At the SOGGA level, Sn_Al in Ni₄Cu₃Al (Pmm2, orthorhombic) (substituted fraction x = 1/4) shows a density of states N(E) averaged over approximately EF ± 0.4 eV of 0.836 states/eV per atom. According to DFT (LDA), V₅Al₂C₃ (R3̄m, rhombohedral) has a density of states N(E) averaged over approximately EF ± 0.4 eV of 0.522 states/eV per atom. According to DFT (PBEsol), Sr2AuIn3 (Cm) has a density of states N(E) averaged over approximately EF ± 0.4 eV of 0.474 states/eV per atom. At the DFT (LDA) level, Fᵢ (q = 0) in In₂AlSb₃ (Pmmn, orthorhombic) (24-atom supercell) shows a density of states N(E) averaged over approximately EF ± 0.4 eV of 0.371 states/eV per atom. At the r²SCAN+rVV10 level, Ga_Si in Fe₂Al₃Si (Fd3̄m, cubic) (substituted fraction x = 1/4) shows a density of states N(E) averaged over approximately EF ± 0.4 eV of 0.544 states/eV per atom. At the rMS-RPBEl level, a neutral Y vacancy (next to 3 Bi and 3 P) in Y3PBi2 (P-3m1) (24-atom cell) shows a density of states N(E) averaged over approximately EF ± 0.4 eV of 0.355 states/eV per atom. According to DFT (PBEsol), Oᵢ (q = 0) in Pd₃AuP₈ (R3̄, rhombohedral) (24-atom supercell) has a density of states N(E) averaged over approximately EF ± 0.4 eV of 0.320 states/eV per atom. At the r²SCAN+SOC level, Nb_Zr (14-fold site) in Zr₆RuBi₂ (P31m, trigonal) (substituted fraction x = 1/18) shows a density of states N(E) averaged over approximately EF ± 0.4 eV of 0.829 states/eV per atom. At the rSCAN level, Fe18ReGe17 (P-62m) shows a density of states N(E) averaged over approximately EF ± 0.4 eV of 0.560 states/eV per atom, an electron spin polarization in an energy window around EF of -13.40 % and a largest atomic spin magnetic moment of 2.361 Bohr magnetons. According to r²SCAN+SOC, Hg_In (site 2 of 3) in Cu₄In₃Sn (Pmm2, orthorhombic) (substituted fraction x = 1/12) has a density of states N(E) averaged over approximately EF ± 0.4 eV of 0.299 states/eV per atom. According to DFT (r2SCAN), Ti₄Sb₄Te₃Se (C2, monoclinic) has a density of states N(E) averaged over approximately EF ± 0.4 eV of 0.269 states/eV per atom and a ΔE_mix vs. Immm TiSbTe and Immm TiSbSe of 11.34 meV per atom. At the OFR2 level, Sc₅SiSeS₄ (C2/m, monoclinic) shows a density of states N(E) averaged over approximately EF ± 0.4 eV of 0.224 states/eV per atom. According to BLYP, Co_Rh in Mg₄IrRhSn₂ (P6̄m2, hexagonal) (substituted fraction x = 1/4) has a density of states N(E) averaged over approximately EF ± 0.4 eV of 0.419 states/eV per atom. At the SOGGA level, Al_Sb in Zr₆BiSb (Pm3̄, cubic) (substituted fraction x = 1/8) shows a density of states N(E) averaged over approximately EF ± 0.4 eV of 1.335 states/eV per atom. At the DFT (r2SCAN) level, K_Ba in cubic perovskite BaMoO₃ (12.5% K doping) (remark: doubtful) shows a density of states N(E) averaged over approximately EF ± 0.4 eV of 0.364 states/eV per atom. According to r²SCAN+SOC, S_Te (site 3 of 4) in Nb₂MoSe₂Te₄ (P3m1, trigonal) (substituted fraction x = 1/16) (remark: doubtful: the cells may differ in a second way, such as a distortion that only some of them made, so their differences needn't come from the stated change) has a density of states N(E) averaged over approximately EF ± 0.4 eV of 0.562 states/eV per atom.